With r2SCAN+rVV10 with HSE06 band edges, we obtain for a bilayer with Bi2Te2Se on top of In2Se3-tet a conduction band offset Ec(Bi2Te2Se) − Ec(In2Se3-tet) of -1.110 eV.